Computed values

r2SCAN+rVV10 predicts that C22H20N6O10Zn in P-1 has a calculated direct band gap of 2.64 eV. DFT-HSE06 gives lithium tungsten oxide-IV a calculated direct band gap of 5.37 eV, a calculated band gap in the presence of spin-orbit coupling of 5.23 eV and a calculated E_g^dir (with SOC) of 5.35 eV. As measured, Li2WO4 (R-3) has an optical gap of 3.5 eV (indirect allowed Tauc fit, UV-Vis Kubelka-Munk Tauc plot).